Calculated properties

Formula; Symmetry; System; Theory; Remark; Result; experiment
trigonal As1 B2 P1; P3m1; 4 + 4 superlattice; PET-MAD-S 1.6 (machine-learned potential); -; "Tr(κL)/3 at 300 K 303.2 W m-1 K-1; κL perpendicular to c at 300 K 406.9 W m-1 K-1; c-axis component of the lattice thermal conductivity tensor at 300 K 95.60 W m-1 K-1; isotopically pure lattice thermal conductivity κ_pure at 300 K, averaged over x, y and z 324.1 W m-1 K-1"; -
orthorhombic Al1 Nb1 Ru1; Cmcm; on the lattice of ZrRuAl; HSE06 hybrid DFT; -; DOS within ~0.2 eV of EF 0.355 states/eV per atom; -
ZrInGa2; I-4m2; -; HSE06 hybrid DFT; without LO-TO splitting; ω_max(Γ) 222 cm⁻¹; -
tetragonal Al4 Cu1 Ni1 Rh6; I4/mmm; -; MACE-MPA-0 (machine-learned potential); -; ΔEf -0.7 eV/atom; -
rhombohedral bismuth ferrite; -; -; HSE06 hybrid DFT; -; magnetization M 0.0 μ_B/atom; BiFeO3 (perovskite): saturation moment per atom 0.01 μB (in a saturating field, 5 K, weak ferromagnetism of canted antiferromagnet, epitaxial film, SQUID magnetometry)
Ca2LaInO; P4/mmm; -; r2SCAN meta-GGA; -; atomic volume 24 Å^3/atom; -
tetragonal Ca3 Se4 Sn1; P4/mmm; -1.6% biaxial strain in the (001) plane; DFT-LDA; -; calculated min. direct gap 0.269 eV; -
trigonal Cd5 Hg1 Se2 Te4; P3m1; -; DFT (PBEsol); -; ΔEf -0.4 eV/atom; -
D022 NbPd3; I4/mmm; +5.4% shear strain between [110] and [001]; optB86b-vdW; -; "DOS within ~0.2 eV of EF 0.483 states/eV per atom; mean carrier speed at the Fermi energy 4.489 10⁵ m/s; elastic strain energy 16.15 meV per atom; shearing stress (τ) 6.297 GPa"; -
orthorhombic Cd1 Hf2 Mg2 O8 Zn1; Imm2; on the lattice of Mg2ZnCdPt2O8; r2SCAN meta-GGA; -; calculated Eg 3.9 eV; -
AgPdP; F-43m; -; rMS-RPBEl; -; atomic volume 17 Å^3/atom; -
rhombohedral Al1 Ba1 Cu2; R-3m; +1.5% uniaxial strain along [0001]; HSE06 hybrid DFT; -; "DOS within ~0.2 eV of EF 0.444 states/eV per atom; mean carrier speed at the Fermi energy 6.652 10⁵ m/s; elastic strain energy 1.298 meV per atom; uniaxial stress (tension positive) 1.252 GPa"; -
monoclinic La1 Na1 S1 Se1; C2/m; -; HSE06 hybrid DFT; -; calculated Eg 3.0 eV; -
MgGeP2; I-42d; +0.75% shear strain between [100] and [001]; HSE06 hybrid DFT; -; calculated Eg 2.1 eV; unstrained MgGeP2 (sphalerite, F-43m): band gap 2.0 eV
rhombohedral Ag1 As1 Si1; R3m; -; DD-r²SCANH; -; calculated min. direct gap 1.855 eV; -
NaSr2LiCl6; R3; -; PET-OMAD-S (machine-learned potential); -; "elastic stiffness constant C44 11.42 GPa; Hill-averaged Poisson ratio 0.310; longitudinal sound velocity vl (polycrystalline) 3.530 km s⁻¹; shear sound speed (polycrystalline) 1.853 km s⁻¹; elastic Debye temperature θD 208.2 K"; -
tetragonal Al5 As1 P4; I-4m2; -; DFT (PBEsol); -; total (electronic + ionic) dielectric constant 11; -
trigonal Al1 As1 In2 P2; P3m1; -4.5% biaxial strain in the (0001) plane; HSE06 hybrid DFT; -; calculated min. direct gap 1.763 eV; -
tetragonal Hg2 In3 Na3 Te8; P-4; -; DFT (PBEsol); -; directional harmonic mean hole mass ⟨1/mh*⟩⁻¹ 0.254 m_e; -
Fe2Pd3Au; P4/mmm; -; r2SCAN meta-GGA; -; calculated Eg 0.0 eV; -
orthorhombic Bi3 Co5 Mn3 Ru1; Imm2; -; DFT (PBEsol); -; ΔEf 0.3 eV/atom; -
orthorhombic Ga2 S2 Se2 Sr1; Cccm; -; HSE06 hybrid DFT; -; calculated Eg 3.2 eV; -
orthorhombic Ca2 S1 Se2 Sr1; Immm; -3.6% biaxial strain in the (001) plane; r2SCAN meta-GGA; -; atomic volume 25 Å^3/atom; -
Mo4ZnC2P; P-6m2; -; HSE06 hybrid DFT; -; calculated Eg 0.0 eV; -